Simulation summary

ordered InGeSiAs0.25P0.75 (P21)
functional: r²SCAN+rVV10
ρ: 4.57 g/cc
energy relative to the most stable decomposition products: 27 meV per atom
E_coh: 3.89 eV/atom

InGaAlBiSb2 (P3m1)
functional: DFT-r2SCAN
ρ: 5.71 g/cc
energy relative to the most stable decomposition products: 27 meV per atom
E_coh: 2.86 eV/atom
density of states at the Fermi energy: 0.00 per eV per atom

YGaGe (Cmcm)
functional: DFT-r2SCAN
ρ: 6.25 g/cc
energy relative to the most stable decomposition products: 60 meV per atom
E_coh: 4.29 eV/atom
density of states at the Fermi energy: 0.29 per eV per atom

ordered Bi2Se2.5S0.5 (C2/m)
functional: r²SCAN+rVV10
ρ: 7.06 g/cc
energy relative to the most stable decomposition products: 87 meV per atom
E_coh: 3.03 eV/atom

samarium disulfide (Immm)
functional: DFT-r2SCAN
ρ: 4.92 g/cc
experiment: SmS2 (cubic): density 5.66 g/cm³

TaZn2Al (P4/mmm)
functional: DFT-r2SCAN
ρ: 9.44 g/cc
energy relative to the most stable decomposition products: 43 meV per atom
E_coh: 3.82 eV/atom
density of states at the Fermi energy: 0.20 per eV per atom

ErHgTl (P63mc)
functional: DFT-r2SCAN
ρ: 12.71 g/cc
energy relative to the most stable decomposition products: 17 meV per atom
density of states at the Fermi energy: 0.15 per eV per atom

LiPd4O5 (Pmmm)
functional: DFT-r2SCAN
ρ: 7.19 g/cc
E_coh: 4.07 eV/atom
density of states at the Fermi energy: 0.284 per eV per atom